Cs$_2$Mn$_3$PuF$_{12}$ (space group No. 12) | r²SCAN+U | magnetic moment 1.1 μ_B/atom
Na$_2$Cr(CO$_3$)(SO$_4$) (space group No. 11) | r²SCAN+U | magnetic moment 0.0 μ_B/atom
Ca$_3$ZnPu$_2$N$_6$ (space group No. 12) | r2SCAN | magnetic moment 0.0 μ_B/atom
Sr$_2$CrO$_4$ (space group No. 11) | r²SCAN+U | magnetic moment 0.0 μ_B/atom
Ti$_3$O$_4$ (space group No. 42) | r²SCAN+U | magnetic moment 0.0 μ_B/atom
LiNpCl$_6$ (space group No. 148) | r²SCAN+rVV10 | magnetic moment 0.2 μ_B/atom
MnPuCl$_5$ (space group No. 15) | r²SCAN+U+rVV10 | magnetic moment 1.4 μ_B/atom
Sc$_3$Co$_7$Zn$_2$ (space group No. 166) | r2SCAN | magnetic moment 0.7 μ_B/atom
Cs$_3$YF$_7$ (space group No. 8) | r2SCAN | magnetic moment 0.1 μ_B/atom
K$_3$LiNiO$_4$ (space group No. 15) | r²SCAN+U | magnetic moment 0.2 μ_B/atom
Ag$_2$MnSnBr$_6$ (space group No. 148) | r²SCAN+U+rVV10 | magnetic moment 0.0 μ_B/atom
Rb$_3$CaCr$_2$Br$_9$ (space group No. 164) | r²SCAN+U+rVV10 | magnetic moment 0.5 μ_B/atom
Tl$_2$NiCl$_2$F$_2$ (space group No. 12) | r²SCAN+U+rVV10 | magnetic moment 0.0 μ_B/atom
YbCo4P12 (space group Im-3) | r2SCAN | magnetic moment 0.1 μ_B/atom
LiPt(SO$_4$)$_2$ (space group No. 12) | r2SCAN | magnetic moment 0.0 μ_B/atom
WNi6Pt5 (space group Immm) | r2SCAN | magnetic moment 0.2 μ_B/atom
Cu$_2$AuF$_8$ (space group No. 12) | r²SCAN+U+rVV10 | magnetic moment 0.1 μ_B/atom
Sr$_7$In$_3$N$_2$ (space group No. 65) | r2SCAN | magnetic moment 0.0 μ_B/atom
CuInUTe$_3$ (space group No. 63) | r²SCAN+rVV10 | magnetic moment 0.3 μ_B/atom
Mg$_6$NiCrO$_8$ (space group No. 123) | r²SCAN+U | magnetic moment 0.3 μ_B/atom
C14H14Cl2CoN4 (space group P21) | r²SCAN+rVV10 | magnetic moment 0.1 μ_B/atom
Mn$_2$AsTe$_2$ (space group No. 166) | r²SCAN+rVV10 | magnetic moment 1.4 μ_B/atom
Mn$_6$CoIr (space group No. 65) | r2SCAN | magnetic moment 1.1 μ_B/atom
TlAgPuTe$_3$ (space group No. 63) | r²SCAN+rVV10 | magnetic moment 0.0 μ_B/atom